Simulation summary

## clean Si(001)-2×1 with rebonded SB steps, reaction GeH4(g) → GeH3* + H* (dissociative adsorption) at two neighbouring rebonded atoms at a step's foot (bare Si and bare Si), 4.73 nm² cell
HSE06-D3(BJ)//r2SCAN+rVV10 results
remark: not checked against measurements; other bonds change too; the steps were kept buckled, though a level form with spins is lower in some methods
adsorption energy before reaction (negative if bound): -0.69 eV